{"compound": "NiSrBaSbO₆", "space_group": "F4̄3m", "method": "MACE-MPA-0 (machine-learned potential)", "remark": "without LO-TO splitting", "highest zone-center phonon [cm-1]": 661}